| formula | system | theory | remark | arithmetic mean of the F-Ir ICOHP over added F atoms bonded to 1 Ir [eV] | mean F-Ir bond order (ICOBI) for added F bonded to 1 Ir |
|---|---|---|---|---|---|
| 3.9 F per nm² adsorbed on Ir(111) bearing a (2×2) quarter-monolayer of O in fcc hollows | lateral cell area of 1.02 nm² | r2SCAN+rVV10 | from a provisional projection | -3.84 | 0.44 |